DFT-PBE run on hexagonal Nb1 Re1 S2 Te2 [P6̄m2] (remark: doubtful: it includes the strain energy of another functional's geometry) finished: energy of formation = -0.4 eV per atom
MACE-MPA-0 (machine-learned potential) run on trigonal N1 Nb1 Ru1 [P3m1] (remark: doubtful: it relaxed to a cell whose proportions differ from the given one's by over 8%) finished: energy of formation = -0.2 eV per atom
SCAN run on AlPtCu2 [P2/m] finished: energy of formation = -0.6 eV per atom
PBE+U run on CaV4O9 [P4/n] finished: energy of formation = -2.6 eV per atom
RPBE run on monoclinic ordered Hf₀.₅Zr₀.₅O₂ [Pc] (remark: doubtful: it includes the strain energy of another functional's geometry) finished: energy of formation = -3.3 eV per atom
PBE+D3 run on monoclinic Bi1 Sb3 Se6 [Cm] finished: energy of formation = -0.3 eV per atom
DFT-PBE run on orthorhombic Hf1 Nb1 Si4 Ti2 [Pmmm] finished: energy of formation = -0.5 eV per atom
SevenNet-0 (machine-learned potential) run on orthorhombic ordered Sn₀.₂₅Ge₀.₇₅O₂ [Pmmm] finished: energy of formation = -1.6 eV per atom
vdW-DF-C09 run on trigonal Cd1 Mo1 O6 Sn1 [P312] finished: energy of formation = -1.8 eV per atom
revPBE run on monoclinic Cd6 S1 Te6 Zn1 [Cm] (remark: doubtful: it includes the strain energy of another functional's geometry) finished: energy of formation = -0.5 eV per atom
MACE-MPA-0 (machine-learned potential) run on trigonal Mo1 S1 Se3 W1 [P3m1] (remark: doubtful: it includes the strain energy of another functional's geometry) finished: energy of formation = -0.6 eV per atom
DFT-PBEsol run on rhombohedral Ba1 O6 Ta3 [R3m] finished: energy of formation = -2.3 eV per atom
SevenNet-0 (machine-learned potential) run on orthorhombic Bi1 O6 Pb2 Ta1 [Amm2] finished: energy of formation = -1.7 eV per atom
DFT (LDA) run on TiV2 [Fd-3m] finished: energy of formation = 0.1 eV per atom
DFT-PBEsol run on rhombohedral Al2 Ga1 In1 O6 [R32], R32 ordering, 100% unlike pairs finished: energy of formation = -2.4 eV per atom
DFT-PBE run on orthorhombic Si2 V1 Zr1 [Pmmm] finished: energy of formation = -0.3 eV per atom